First-principles data

## reaction Rh(acac)(cod)* → Rh(CH3C(O)CHC(CH2)O)(cod)* + H* on Rh(211) precovered with 7.9 NH per nm², 1.78 nm² cell, acac: acetylacetonate, cod: 1,5-cyclooctadiene
rev-vdW-DF2 results
breaking C-H bond distance at the TS: 1.52 Å
absolute value of the transition-state imaginary frequency, frozen slab: 871 cm-1
Bader charge on the adsorbate in the transition state (net): -0.18 e
zero-point energy correction to the forward activation energy: -0.12 eV

## the gas-phase protolysis Ni(CH2CHCH2)2 + HI → Ni(CH2CHCH2)I + CH3CHCH2
transition-state theory with Eckart tunneling on ωB97M-V//ωB97X-D3(BJ) results
remark: this method missed its lab check on rates
log10 of the reaction efficiency k/k_coll at 100 °C in the high-pressure limit: -6.4
log10 of the reaction efficiency k/k_coll at 200 °C in the high-pressure limit: -5.8
log10 of the reaction efficiency k/k_coll at 300 °C in the high-pressure limit: -5.4
log10 of the reaction efficiency k/k_coll at 400 °C in the high-pressure limit: -5.2

## Mo(110) (clean), band of the in-plane vibration of H bonded to three Mo (mixed with the up-and-down vibration of H bonded to three Mo; the lower in wavenumber of 2 such; one mode per cell) at the reacting site after the step AlHMe2 → AlMe2* + H*, cell covering 1.1 square nanometres
rev-vdW-DF2 results
remark: not checked against measurements; the product may have lower forms
absolute IR intensity A per cell (E-field perpendicular to the surface): 0.1 km/mol

## vacancy on the Si site near the interface of SiO2 and relaxed Si0.25Ge0.75 (001), 2.4 Å into Si0.25Ge0.75 from interface no. 1, site having 2 Ge and 2 Si atoms as bonding partners
HSE06 results
remark: one site in one model; includes a wider rearrangement of the stack; this method missed its lab check; includes rebonding
vertical charge transition level above the Si0.25Ge0.75 VBM (charge 0 → -1): 0.89 eV
energy gained by relaxing the defect in charge state -1 from the geometry of charge state 0: 0.63 eV
vertical charge transition level above the Si0.25Ge0.75 VBM (charge -1 → 0): -0.03 eV
energy gained by relaxing the defect in charge state 0 from the geometry of charge state -1: 0.30 eV
offset ΔQ of the potential energy minima in the configuration coordinate diagram, 0/-1: 19.6 amu^½ Å

## amorphous phase of In-Ga-Zn-O with 1:4:1 cation stoichiometry, O atom (neighbours Ga at 1.89 Å (which has 4 O), Ga at 1.96 Å (4 O), Ga at 1.98 Å (4 O), Zn at 2.19 Å (4 O); 3.83 Å from the defect) at an O vacancy (charge +2; the missing O was bonded to 3 Ga; nearest metals Ga at 2.4 Å, Ga at 2.8 Å, Ga at 2.9 Å, Ga at 3.2 Å and Ga at 3.3 Å), smeared by 1 eV, energy axis anchored to the peak position measured for ZnO
r2SCAN with a full core hole results
remark: such values missed their lab check; a learned potential made the glass; includes a lasting rearrangement of the glass
oxygen K-edge XAS onset (0.25 Mb cross-section threshold): 533.32 eV
centre of gravity of the oxygen K-edge X-ray absorption spectrum over 528–548 eV: 538.43 eV
O K-edge XAS peak position (1st of 2 peaks): 534.9 eV
energy of the 2nd of 2 peaks in the O K-edge XANES: 538.2 eV

## O out-diffusion at the (0001) face of ferromagnetic cobalt, 4.2 O/nm² adlayer (2/cell), weakest-bound atom, 2.15–4.3 Å deep → subsurface ≤ 2.15 Å deep, most stable site of each range, rest on the surface
rev-vdW-DF2 + harmonic transition-state theory results
remark: not checked against measurements; a lower route may have been missed
log₁₀(k/s⁻¹) at 200 °C: -2.1
log₁₀(k/s⁻¹) at 300 °C: 0.5
log₁₀(k/s⁻¹) at 400 °C: 2.4

## monoclinic β-Ga2O3 (C2/m) with 4.17% of the Ga atoms replaced by V (1.6×10²¹ cm⁻³), periodic neutral impurity centers of C_1h symmetry, 6 O in the first coordination shell, pristine r2SCAN lattice vectors, non-SOC calculation
HSE06 on r2SCAN geometries results
remark: not checked against measurements
total magnetization per dopant atom: 2 μ_B
site-projected magnetic moment of V: 1.86 μ_B
magnetic moment on the nearest neighbors of V: -0.03 μ_B

## 4H-SiC [P63mc], Ti on Si's site next to interstitial O, 4H polytype, charge 0, on the C site with 4 Si at 1.88 to 1.90 Å and the Si site with 4 C at 1.88 to 1.89 Å, atom: O with 1 C at 1.41 Å, 1 Si at 1.62 Å and 1 Ti at 1.91 Å, part of the defect
r²SCAN results
ground-state Bader charge of O: -1.40 e

## monoclinic HfO2 [No. 14], Lu–Al defect pair (Lu_Hf–Al_Hf), charge -1, spin 1/2, about C1 symmetry, nucleus: O with 3 Hf at 2.04 to 2.13 Å, 4.92 Å from the atom with the most spin
PBEsol on HSE06 geometries results
remark: this charge is never the stable one
¹⁷O Fermi contact term: -2.04 MHz
anisotropic ¹⁷O hyperfine coupling constant b (A∥ = a + 2b): -3.33 MHz
atomic spin population (Voronoi partitioning): 0.020 electrons

## hydroxylated (001) surface of anatase TiO2 with 4.7 terminal OH groups per nm², surface Ti atom (bonded to 5 O, and to O of the adsorbate; 1.6 Å below the adsorbate-free surface's top heavy atom) beside intact adsorbed BuOH, surface concentration Γ = 0.78 nm⁻²
r2SCAN on r2SCAN+rVV10 geometries results
remark: the real surface's full reconstruction is left out
Bader charge on Ti in the ground state: 2.34 e
Bader charge on core-ionised Ti, counting the hole's positive charge: 2.14 e

## interstitial H near the interface of orthorhombic Hf0.5Zr0.5O2(100) on amorphous Al2O3, 2.1 Å into the amorphous Al2O3 from interface 2, bonded to 1 O at charge +1, bonded to 1 Al at charge -1
HSE06 results
remark: one site in one model; one charge is only metastable; this method missed its lab check; includes rebonding
offset ΔQ of the potential energy minima in the configuration coordinate diagram, +1/0: 8.2 amu^½ Å

## gallium nitride GaN, Li–Fe defect pair (Li_Ga–Fe_Ga), charge +1, spin 3, about Cs symmetry, nucleus: Ga with 4 N at 1.93 to 1.95 Å, 5.57 Å from the atom with the most spin, mean of 2 alike
HSE06 results
remark: may be spin-contaminated; the isotropic part lacks core polarization
Fermi contact term for ⁶⁹Ga: -17.6 MHz
axial hyperfine coupling constant b of ⁶⁹Ga (with A∥ = a + 2b): 0.30 MHz

## H interstitial near the interface of SiO2 on both c-plane faces of 4H-SiC (model no. 3), SiO2/4H-SiC(000-1) C-face interface 2, 2.0 Å into the amorphous SiO2, neighbours 1 C at q = +1 and 1 C at q = -1
HSE06 results
remark: one site in one model; includes a wider rearrangement of the stack; its depth differs with its charge; this method missed its lab check; includes rebonding
offset ΔQ of the potential energy minima in the configuration coordinate diagram, +1/-1: 18.0 amu^½ Å

## amorphous In-Zn mixed oxide with a molar In-to-Zn ratio of 1:5, O atom (bonded to 4 Zn at 1.88 to 2.03 Å), quenched, defect-free, sample ID 3
r2SCAN with semicore states results
remark: such values missed their lab check; a learned potential made the glass; the sign means little, as η is near 1
C_Q(¹⁷O): -1.80 MHz

## atomic sulfur incorporated interstitially just below the Si-terminated (110) facet of Mo3Si, 1.5 × 10¹⁴ S atoms/cm², most stable position in the 2.15–4.3 Å depth range
rev-vdW-DF2 results
remark: metastable, as a structure with a displaced host atom lies over 1 eV lower
frozen-host frequency of the lowest-lying of the three vibrational modes of the sulfur atom: 285 cm-1
second lowest of the three S normal-mode frequencies in a rigid host: 331 cm-1
S vibrational frequency (highest of three modes, frozen lattice): 521 cm-1

## monoclinic ZrO2 [P21/c], Cl on O's site next to Ta on Zr's site, charge -1, spin 1/2, on the O site with 3 Zr at a mean 2.09 Å, about C1 symmetry, nucleus: Zr with 7 O at 2.07 to 2.30 Å, 3.39 Å from the atom with the most spin
PBEsol on HSE06 geometries results
remark: not checked against measurements; this charge is never the stable one
e²qQ/h (⁹¹Zr): -23.1 MHz

## gas-phase ion-pair formation e⁻ + HiPr-fmd → iPr-fmd⁺ (rearranged) + H⁻ + e⁻, parent molecule: N,N'-diisopropylformamidine
CCSD(T)//ωB97X-D3(BJ) results
remark: not checked against measurements
thermochemical threshold at 0 K: 9.00 eV

## a single Hf adatom on Os(0001)
transition-state theory on PBEsol with r2SCAN+rVV10's prefactor results
remark: the same calculation in r2SCAN+rVV10 missed its lab check on barriers
hop frequency per pathway in the easiest direction at 25 °C: 69000 s⁻¹
hop frequency per pathway in the easiest direction at 100 °C: 2.2e+06 s⁻¹
hop frequency per pathway in the easiest direction at 250 °C: 1.1e+08 s⁻¹
hop frequency per pathway in the easiest direction at 400 °C: 9.8e+08 s⁻¹

## monoclinic Ga2O3, Zn–Zn defect pair (Zn_Ga–Zn_Ga), charge -1, spin 1/2, on the Ga site with 4 O at a mean 1.84 Å and the Ga site with 4 O at a mean 1.84 Å, about Cs symmetry, nucleus: Ga with 4 O at 1.83 to 1.87 Å, 3.55 Å from the atom with the most spin, mean of 2 alike
DD-PBE0 on HSE06 geometries results
C_Q(⁶⁹Ga): 14.7 MHz
atomic spin population (Voronoi partitioning): -0.001 electrons

## tantalum carbide TaC [No. 225], freestanding (100) thin film (t = 1.79 nm), 8-layer slab
r²SCAN results
g(E_F), electronic density of states per atom at the Fermi level: 0.325 states/(eV atom)

## amorphous Si3N4 with 4.3 NH2 and 4.3 NH per nm², C atom (in C11H20O2; bonded to 4 C; C-C 1.53 to 1.57 Å) of reacted 2,2,6,6-tetramethyl-3,5-heptanedione (enol) (inserted into a surface Si-N bond), coverage 0.43 per nm²
HSE06 ΔSCF on r2SCAN+rVV10 geometries results
remark: its lab check passed, but had no case like this; one small patch, and a learned potential made the glass; the surface is metastable, as it has a lower form; other products may be lower
E_B(C 1s) (adsorbate-free surface E_vac = 0, calibrated to one experimental line): 289.10 eV

## α-quartz GeO2, F–F defect pair (F_O–F_O), charge -1, spin 1/2, about C1 symmetry, nucleus: F with 1 Ge at 1.83 Å, part of the defect, 1.83 Å from the atom with the most spin
HSE06 results
remark: this charge is never the stable one; in a test radical the isotropic part was over 25% off the all-electron value
smallest-magnitude ¹⁹F HFC tensor principal component: 0.58 MHz
¹⁹F hyperfine A-tensor eigenvalue with the second-largest absolute value: -63.3 MHz
largest-magnitude principal value of the ¹⁹F hyperfine tensor: -80.4 MHz
core contribution to the ¹⁹F Fermi-contact hyperfine coupling: -7.21 MHz

## aluminum nitride AlN, Zn–Si defect pair (Zn_Al–Si_Al), charge +1, spin 1/2, about C1 symmetry, nucleus: Zn with 4 N at 1.95 to 2.22 Å, part of the defect, 2.22 Å from the atom with the most spin
HSE06 results
zinc-67 nuclear quadrupole coupling constant (NQCC): 51.5 MHz
electric field gradient asymmetry parameter: 0.24
atomic spin population (Voronoi partitioning): 0.047 electrons
spin-up minus spin-down s occupation in the atom's PAW sphere: -0.012 electrons
PAW-sphere p spin population of the atom: 0.017 electrons
integrated d spin density inside the atomic PAW sphere: 0.043 electrons

## bare (100)-oriented germanium surface with asymmetric dimers in a primitive (2×2) pattern, Sn atom (bonded to 4 N) of intact adsorbed Sn(NMe2)4, surface concentration Γ = 0.78 nm⁻²
r2SCAN ΔSCF on r2SCAN+rVV10 geometries results
remark: not checked against measurements; at best metastable, as a reacted form is lower
initial-state part of the Sn 3d5/2 shift (relative to Sn bonded to 4 N in gaseous Sn(NMe2)4): 2.27 eV